Compound; Symmetry; Case; Method; Remark; Highest zone-center phonon frequency [cm-1]
Pt4Pd6LiZn; I4/mmm, no. 139; -; DFT-r2SCAN; without LO-TO splitting; 403
Sn3GeO8; Immm; -; DFT-r2SCAN; without LO-TO splitting; 801
Nb2AuC; R-3m, no. 166; (10-10) in-plane biaxial strain of +1.5%, no out-of-plane cell relaxation; MACE-MPA-0 (machine-learned potential); without LO-TO splitting; 444
BaCaO2; P4/mmm; -; vdW-DF-cx; without LO-TO splitting; 354
Cd3ZnSe2Te2; R3m, no. 160; -; DFT-r2SCAN; without LO-TO splitting; 192
La3LuO6; P3m1, no. 156; -; DFT-PBEsol; without LO-TO splitting; 546
TaNb2Rh3; P4/mmm; -; MACE-MPA-0 (machine-learned potential); without LO-TO splitting; 193
Ta2NbRh9; P-3m1, no. 164; -; DFT-PBEsol; without LO-TO splitting; 260
BaIrRhO6; P312, no. 149; +1% uniaxial deformation along [0001]; DFT-HSE06; without LO-TO splitting; 723
YNbSe4; C2/c, no. 15; ε_biax = +1% in the (010) plane; DFT-PBEsol; without LO-TO splitting; 272
CdPbGeO4; Pmc2_1, no. 26; ε_biax = +0.8% in the (100) plane; DFT-r2SCAN; without LO-TO splitting; 536
TiFeCoSi; F-43m, no. 216; ε_biax = +1.5% in the (001) plane; DFT-r2SCAN; without LO-TO splitting; 353
HfTi2SiC4; P3m1, no. 156; ε_biax = -0.8% in the (0001) plane; r²SCAN+D3(BJ)-ATM; without LO-TO splitting; 838
ZrGe2S2Se4; C2, no. 5; lattice parameters set to ZrHf2S2Se4 values; rVV10; without LO-TO splitting; 319
YAlSe3; R3m, no. 160; lattice parameters set to BiAlSe3 values; rVV10; without LO-TO splitting; 304
HfZrPt2Ga4; Amm2, no. 38; at a pressure of 4 GPa; DFT-r2SCAN; without LO-TO splitting; 260
GaAl3As2Bi2; P3m1; on the lattice of GaAl3As2Sb2; DFT-HSE06; without LO-TO splitting; 382
Mg3CdTe4; P-43m; -; PET-OMat-S+D3(BJ) (machine-learned potential); without LO-TO splitting; 272
VMn3Ge2C2; P3m1, no. 156; -; DFT-r2SCAN; without LO-TO splitting; 634
NiAs-type PtSn; P63/mmc; +1.6% biaxial strain in the (11-20) plane; DFT-HSE06; without LO-TO splitting; 179
CsK3Cl4; Cmmm; -; r²SCAN+D4; without LO-TO splitting; 163
Sn2Ge3SiN8; R3m, no. 160; +1.5% uniaxial deformation along [0001]; DFT-r2SCAN; without LO-TO splitting; 891
SnPbGe2Te6; P312; +1% biaxial strain in the (0001) plane; DFT (LDA); without LO-TO splitting; 270
SrCaAuSb; F-43m, no. 216; -; PET-OMAD-S (machine-learned potential); without LO-TO splitting; 154
GeZr4S3Se7; P3m1, no. 156; lattice parameters set to HfZr4S3Se7 values; r²SCAN+D3(BJ); without LO-TO splitting; 323
VSe; P63/mmc; -; DFT-r2SCAN; "not the ground state; without LO-TO splitting"; 253
Fe2CrCSn; P4/mmm, no. 123; +3% strain along [001], no Poisson relaxation; DFT-r2SCAN; without LO-TO splitting; 596
Hf2Zr2CN3; Pmmm, no. 47; -; PET-OMAD-S (machine-learned potential); without LO-TO splitting; 615
Ca3PBr3; Pm-3m, no. 221; -1.5% uniaxial deformation along [001]; r²SCAN+D3(BJ); without LO-TO splitting; 259
GaAlPAs; R3m, no. 160; -2% uniaxial deformation along [0001]; DFT-PBEsol; without LO-TO splitting; 438
rock-salt scandium monosulfide; Fm-3m, no. 225; -; DFT-r2SCAN; without LO-TO splitting; 316
LiZn2AlSe4; I-42m; -; DFT-HSE06; without LO-TO splitting; 368